DFT results

Formula & Case & Method & Remark & Result \\
\hline
Sc$_{2}$O$_{3}$ in non-crystalline form & one H2O molecule, site of lowest insertion energy in one supercell, nearest atom of the unperturbed glass 2.3 Å from its center, tightest contact H–O 1.46 Å, thermal motion neglected & r2SCAN+rVV10 & a learned potential made the glass; for the intact gas, which may also react with the glass & harmonic wavenumber of the guest with the glass held still (highest mode) 2920 cm-1; harmonic wavenumber of the guest with the glass held still (2nd highest mode) 2260 cm-1; harmonic wavenumber of the guest with the glass held still (3rd highest mode) 1600 cm-1; harmonic wavenumber of the guest with the glass held still (4th highest mode) 1180 cm-1; harmonic wavenumber of the guest with the glass held still (5th highest mode) 880 cm-1; harmonic wavenumber of the guest with the glass held still (6th highest mode) 800 cm-1 \\
a-SiO$_{2}$ with OH:Si = 1:6 (Si$_{36}$O$_{75}$H$_{6}$ cell) & one NH3 molecule, site of lowest insertion energy in one supercell, nearest atom of the unperturbed glass 2.52 Å from its center, tightest contact N–H 1.65 Å, thermal motion neglected & r2SCAN+rVV10 & the glass is a bond-switching model & harmonic wavenumber of the guest with the glass held still (highest mode) 3560 cm-1; harmonic wavenumber of the guest with the glass held still (2nd highest mode) 3550 cm-1; harmonic wavenumber of the guest with the glass held still (3rd highest mode) 3440 cm-1; harmonic wavenumber of the guest with the glass held still (4th highest mode) 1650 cm-1; harmonic wavenumber of the guest with the glass held still (5th highest mode) 1630 cm-1; harmonic wavenumber of the guest with the glass held still (6th highest mode) 1140 cm-1 \\
a-SiC:H with 42 at.% H (modeled as Si$_{40}$C$_{44}$H$_{60}$) & one Kr atom, site of lowest insertion energy in one supercell, nearest atom of the unperturbed glass 2.82 Å from its center, tightest contact Kr–H 2.84 Å, thermal motion neglected & r2SCAN+rVV10 & the glass is a bond-switching model & harmonic wavenumber of the guest with the glass held still (highest mode) 60 cm-1; harmonic wavenumber of the guest with the glass held still (2nd highest mode) 40 cm-1; harmonic wavenumber of the guest with the glass held still (3rd highest mode) 30 cm-1 \\
porous organosilicate glass (SiCOH) with two methyl groups to three Si (modelled as Si27C18O45H54) & one NH3 molecule, at one cell's bottleneck, centred 2.69 Å from the nearest atom of the undisturbed glass, closest contact H to O 2.36 Å, at the transition state & r2SCAN+rVV10 & the glass is a bond-switching model; the top is approximate, as no saddle converged & harmonic wavenumber of the guest with the glass held still (highest mode) 3570 cm-1; harmonic wavenumber of the guest with the glass held still (2nd highest mode) 3560 cm-1; harmonic wavenumber of the guest with the glass held still (3rd highest mode) 3440 cm-1; harmonic wavenumber of the guest with the glass held still (4th highest mode) 1660 cm-1; harmonic wavenumber of the guest with the glass held still (5th highest mode) 1640 cm-1; harmonic wavenumber of the guest with the glass held still (6th highest mode) 1060 cm-1 \\
amorphous HfSiO4 & one H2O molecule, at one cell's bottleneck, centred 1.37 Å from the nearest atom of the undisturbed glass, closest contact H to O 1.70 Å, at the transition state & r2SCAN+rVV10 & a learned potential made the glass; bonds of the glass change; for the intact gas, which may also react with the glass; the barrier is only a lower bound for its path & harmonic wavenumber of the guest with the glass held still (highest mode) 3470 cm-1; harmonic wavenumber of the guest with the glass held still (2nd highest mode) 3270 cm-1; harmonic wavenumber of the guest with the glass held still (3rd highest mode) 1580 cm-1; harmonic wavenumber of the guest with the glass held still (4th highest mode) 830 cm-1; harmonic wavenumber of the guest with the glass held still (5th highest mode) 710 cm-1; harmonic wavenumber of the guest with the glass held still (6th highest mode) 620 cm-1 \\
amorphous hydrogenated silicon with 10 at.% hydrogen content (simulated as H$_{12}$Si$_{108}$) & one NH3 molecule, solute at rest in its lowest-energy site in one amorphous cell, centred 2.73 Å from the nearest atom of the solute-free host, minimum solute–host separation r(H–H) = 1.85 Å & r2SCAN+rVV10 & a learned potential made the glass; bonds of the glass change & harmonic wavenumber of the guest with the glass held still (highest mode) 3390 cm-1; harmonic wavenumber of the guest with the glass held still (2nd highest mode) 3360 cm-1; harmonic wavenumber of the guest with the glass held still (3rd highest mode) 3270 cm-1; harmonic wavenumber of the guest with the glass held still (4th highest mode) 1580 cm-1; harmonic wavenumber of the guest with the glass held still (5th highest mode) 1560 cm-1; harmonic wavenumber of the guest with the glass held still (6th highest mode) 1320 cm-1 \\
normal-density amorphous SiO$_{2}$ generated by bond switching & one CO2 molecule, transition-state structure in the ring of 8 Si and 8 O forming one cell's limiting constriction, whose centre lies 2.11 Å from the nearest atom of the undistorted network, shortest contact 2.44 Å from guest C to host O & r2SCAN+rVV10 & the glass is a bond-switching model & harmonic wavenumber of the guest with the glass held still (highest mode) 2400 cm-1; harmonic wavenumber of the guest with the glass held still (2nd highest mode) 1350 cm-1; harmonic wavenumber of the guest with the glass held still (3rd highest mode) 640 cm-1; harmonic wavenumber of the guest with the glass held still (4th highest mode) 620 cm-1; harmonic wavenumber of the guest with the glass held still (5th highest mode) 290 cm-1; harmonic wavenumber of the guest with the glass held still (6th highest mode) 240 cm-1 \\
Si$_{46}$N$_{32}$C$_{26}$H$_{28}$ model of a-SiCN:H at 21 at% H & one H2 molecule, solute at rest in its lowest-energy site in one amorphous cell, centred 2.34 Å from the nearest atom of the solute-free host, minimum solute–host separation r(H–H) = 2.17 Å & r2SCAN+rVV10 & the glass is a bond-switching model; for the intact gas, which may also react with the glass & harmonic wavenumber of the guest with the glass held still (highest mode) 4310 cm-1; harmonic wavenumber of the guest with the glass held still (2nd highest mode) 370 cm-1; harmonic wavenumber of the guest with the glass held still (3rd highest mode) 300 cm-1; harmonic wavenumber of the guest with the glass held still (4th highest mode) 300 cm-1; harmonic wavenumber of the guest with the glass held still (5th highest mode) 230 cm-1; harmonic wavenumber of the guest with the glass held still (6th highest mode) 120 cm-1 \\
PSG with a 1:8 P:Si atomic ratio (modeled as Si$_{32}$P$_{4}$O$_{74}$) & one CH4 molecule, saddle point at the diffusion bottleneck in one simulation cell, ring of 9 Si + 1 P + 10 O, center 2.12 Å from the nearest unperturbed host atom, closest contact d(H–O) = 2.07 Å & r2SCAN+rVV10 & the glass is a bond-switching model & harmonic wavenumber of the guest with the glass held still (7th highest mode) 1380 cm-1; harmonic wavenumber of the guest with the glass held still (8th highest mode) 1350 cm-1; harmonic wavenumber of the guest with the glass held still (9th highest mode) 1330 cm-1; harmonic wavenumber of the guest with the glass held still (10th highest mode) 510 cm-1; harmonic wavenumber of the guest with the glass held still (11th highest mode) 440 cm-1; harmonic wavenumber of the guest with the glass held still (12th highest mode) 410 cm-1 \\
sp²-bonded amorphous phase of BN & one NH3 molecule, site of lowest insertion energy in one supercell, nearest atom of the unperturbed glass 1.93 Å from its center, tightest contact N–B 1.58 Å, thermal motion neglected & r2SCAN+rVV10 & the glass is a bond-switching model; bonds of the glass change; for the intact gas, which may also react with the glass & harmonic wavenumber of the guest with the glass held still (7th highest mode) 970 cm-1; harmonic wavenumber of the guest with the glass held still (8th highest mode) 930 cm-1; harmonic wavenumber of the guest with the glass held still (9th highest mode) 610 cm-1; harmonic wavenumber of the guest with the glass held still (10th highest mode) 470 cm-1; harmonic wavenumber of the guest with the glass held still (11th highest mode) 370 cm-1; harmonic wavenumber of the guest with the glass held still (12th highest mode) 270 cm-1 \\
amorphous Si4O5N2 & one CH4 molecule, at one cell's lowest site, centred 3.21 Å from the nearest atom of the undisturbed glass, closest contact H to O 2.49 Å, at rest & r2SCAN+rVV10 & a learned potential made the glass & harmonic wavenumber of the guest with the glass held still (7th highest mode) 1320 cm-1; harmonic wavenumber of the guest with the glass held still (8th highest mode) 1310 cm-1; harmonic wavenumber of the guest with the glass held still (9th highest mode) 1310 cm-1; harmonic wavenumber of the guest with the glass held still (10th highest mode) 250 cm-1; harmonic wavenumber of the guest with the glass held still (11th highest mode) 200 cm-1; harmonic wavenumber of the guest with the glass held still (12th highest mode) 150 cm-1 \\
SiN:H (amorphous, H content 20 at.%, model Si$_{44}$N$_{62}$H$_{26}$) & one NH3 molecule, at one cell's bottleneck, in a ring of 9 Si and 9 N atoms, centred 1.7 Å from the nearest atom of the undisturbed glass, closest contact N to H 1.66 Å, at the transition state & r2SCAN+rVV10 & the glass is a bond-switching model; for the intact gas, which may also react with the glass & harmonic wavenumber of the guest with the glass held still (7th highest mode) 630 cm-1; harmonic wavenumber of the guest with the glass held still (8th highest mode) 420 cm-1; harmonic wavenumber of the guest with the glass held still (9th highest mode) 400 cm-1; harmonic wavenumber of the guest with the glass held still (10th highest mode) 360 cm-1; harmonic wavenumber of the guest with the glass held still (11th highest mode) 280 cm-1 \\
amorphous Si2N2O & one H2O molecule, at one cell's bottleneck, in a ring of 6 Si, 3 N and 3 O atoms, centred 1.4 Å from the nearest atom of the undisturbed glass, closest contact H to O 1.47 Å, at the transition state & r2SCAN+rVV10 & a learned potential made the glass; for the intact gas, which may also react with the glass & harmonic wavenumber of the guest with the glass held still (highest mode) 3510 cm-1; harmonic wavenumber of the guest with the glass held still (2nd highest mode) 2990 cm-1; harmonic wavenumber of the guest with the glass held still (3rd highest mode) 1540 cm-1; harmonic wavenumber of the guest with the glass held still (4th highest mode) 1090 cm-1; harmonic wavenumber of the guest with the glass held still (5th highest mode) 910 cm-1; harmonic wavenumber of the guest with the glass held still (6th highest mode) 770 cm-1 \\
organosilicate glass (SiCOH) with one methyl group to each Si (modelled as Si22C22O33H66) & one triplet O2 molecule, at one cell's lowest site, centred 2.71 Å from the nearest atom of the undisturbed glass, closest contact O to H 2.53 Å, at rest & r2SCAN+rVV10 & the glass is a bond-switching model; the search can miss sites where the gas takes an electron or reacts & harmonic wavenumber of the guest with the glass held still (highest mode) 1640 cm-1; harmonic wavenumber of the guest with the glass held still (2nd highest mode) 90 cm-1; harmonic wavenumber of the guest with the glass held still (3rd highest mode) 80 cm-1; harmonic wavenumber of the guest with the glass held still (4th highest mode) 70 cm-1; harmonic wavenumber of the guest with the glass held still (5th highest mode) 60 cm-1; harmonic wavenumber of the guest with the glass held still (6th highest mode) 50 cm-1 \\
Ta$_{2}$O$_{5}$ in non-crystalline form & one H2O molecule, transition-state structure in the ring of 5 Ta and 5 O forming one cell's limiting constriction, whose centre lies 1.7 Å from the nearest atom of the undistorted network, shortest contact 1.77 Å from guest H to host O & r2SCAN+rVV10 & a learned potential made the glass; for the intact gas, which may also react with the glass; a lower path may be missing & harmonic wavenumber of the guest with the glass held still (highest mode) 3560 cm-1; harmonic wavenumber of the guest with the glass held still (2nd highest mode) 3370 cm-1; harmonic wavenumber of the guest with the glass held still (3rd highest mode) 1520 cm-1; harmonic wavenumber of the guest with the glass held still (4th highest mode) 920 cm-1; harmonic wavenumber of the guest with the glass held still (5th highest mode) 710 cm-1; harmonic wavenumber of the guest with the glass held still (6th highest mode) 510 cm-1 \\
TiO$_{2}$ in non-crystalline form & one H2O molecule, at the transition state in the bottleneck of one simulation cell, centered 1.88 Å from the nearest atom of the unperturbed glass, shortest contact H···O 1.32 Å & r2SCAN+rVV10 & a learned potential made the glass; for the intact gas, which may also react with the glass; the gas reacts beyond the saddle; a lower path may be missing & harmonic wavenumber of the guest with the glass held still (highest mode) 3490 cm-1; harmonic wavenumber of the guest with the glass held still (2nd highest mode) 2260 cm-1; harmonic wavenumber of the guest with the glass held still (3rd highest mode) 1540 cm-1; harmonic wavenumber of the guest with the glass held still (4th highest mode) 1060 cm-1; harmonic wavenumber of the guest with the glass held still (5th highest mode) 740 cm-1; harmonic wavenumber of the guest with the glass held still (6th highest mode) 670 cm-1 \\
a-SiBCN containing 8 at.% H (Si$_{28}$B$_{24}$N$_{54}$C$_{8}$H$_{10}$ cell) & one CH4 molecule, solute at rest in its lowest-energy site in one amorphous cell, centred 2.61 Å from the nearest atom of the solute-free host, minimum solute–host separation r(H–H) = 2.04 Å & r2SCAN+rVV10 & the glass is a bond-switching model; bonds of the glass change; for the intact gas, which may also react with the glass; counted from a lower form of the glass & harmonic wavenumber of the guest with the glass held still (highest mode) 3190 cm-1; harmonic wavenumber of the guest with the glass held still (2nd highest mode) 3150 cm-1; harmonic wavenumber of the guest with the glass held still (3rd highest mode) 3130 cm-1; harmonic wavenumber of the guest with the glass held still (4th highest mode) 3020 cm-1; harmonic wavenumber of the guest with the glass held still (5th highest mode) 1550 cm-1; harmonic wavenumber of the guest with the glass held still (6th highest mode) 1530 cm-1 \\
hybrid organosilica glass (SiCOH) with CH$_{2}$ substituted for one in four bridging oxygens (simulation cell Si$_{32}$C$_{16}$O$_{48}$H$_{32}$) & one NH3 molecule, site of lowest insertion energy in one supercell, nearest atom of the unperturbed glass 2.35 Å from its center, tightest contact H–O 2.16 Å, thermal motion neglected & r2SCAN+rVV10 & the glass is a bond-switching model & harmonic wavenumber of the guest with the glass held still (highest mode) 3560 cm-1; harmonic wavenumber of the guest with the glass held still (2nd highest mode) 3540 cm-1; harmonic wavenumber of the guest with the glass held still (3rd highest mode) 3430 cm-1; harmonic wavenumber of the guest with the glass held still (4th highest mode) 1650 cm-1; harmonic wavenumber of the guest with the glass held still (5th highest mode) 1640 cm-1; harmonic wavenumber of the guest with the glass held still (6th highest mode) 1070 cm-1 \\
fluorosilicate glass (SiOF) with 7% F (modelled as Si36F8O68) & one N2 molecule, at one cell's lowest site, centred 3.18 Å from the nearest atom of the undisturbed glass, closest contact N to O 3.00 Å, at rest & r2SCAN+rVV10 & the glass is a bond-switching model & harmonic wavenumber of the guest with the glass held still (highest mode) 2500 cm-1; harmonic wavenumber of the guest with the glass held still (2nd highest mode) 130 cm-1; harmonic wavenumber of the guest with the glass held still (3rd highest mode) 90 cm-1; harmonic wavenumber of the guest with the glass held still (4th highest mode) 80 cm-1; harmonic wavenumber of the guest with the glass held still (5th highest mode) 70 cm-1; harmonic wavenumber of the guest with the glass held still (6th highest mode) 50 cm-1 \\
Si$_{36}$N$_{22}$C$_{28}$H$_{54}$ model of a-SiCN:H at 39 at% H & one triplet O2 molecule, geometry: transition state, site: bottleneck of one cell, ring atoms: 13 Si, 10 C, 3 N, center to nearest atom of undisturbed glass: 1.84 Å, closest contact: O–H 2.18 Å & r2SCAN+rVV10 & the glass is a bond-switching model; the search can miss sites where the gas takes an electron or reacts & harmonic wavenumber of the guest with the glass held still (highest mode) 1620 cm-1; harmonic wavenumber of the guest with the glass held still (2nd highest mode) 200 cm-1; harmonic wavenumber of the guest with the glass held still (3rd highest mode) 190 cm-1; harmonic wavenumber of the guest with the glass held still (4th highest mode) 140 cm-1; harmonic wavenumber of the guest with the glass held still (5th highest mode) 120 cm-1 \\
amorphous hydrogenated carbon (a-C:H) containing 36 at.% hydrogen (C$_{96}$H$_{54}$ model) & one CO molecule, one cell's bottleneck, TS, ring atoms: 23 C, center to nearest atom of undisturbed glass: 1.57 Å, shortest contact: O–H 2.06 Å & r2SCAN+rVV10 & the glass is a bond-switching model; for the intact gas, which may also react with the glass & harmonic wavenumber of the guest with the glass held still (highest mode) 2040 cm-1; harmonic wavenumber of the guest with the glass held still (2nd highest mode) 370 cm-1; harmonic wavenumber of the guest with the glass held still (3rd highest mode) 290 cm-1; harmonic wavenumber of the guest with the glass held still (4th highest mode) 230 cm-1; harmonic wavenumber of the guest with the glass held still (5th highest mode) 210 cm-1 \\
a-SiOCN containing 11 at.% H (Si$_{40}$O$_{40}$N$_{18}$C$_{10}$H$_{14}$ cell) & one Ar atom, site of lowest insertion energy in one supercell, nearest atom of the unperturbed glass 2.91 Å from its center, tightest contact Ar–H 2.90 Å, thermal motion neglected & r2SCAN+rVV10 & the glass is a bond-switching model & harmonic wavenumber of the guest with the glass held still (highest mode) 50 cm-1; harmonic wavenumber of the guest with the glass held still (2nd highest mode) 40 cm-1 \\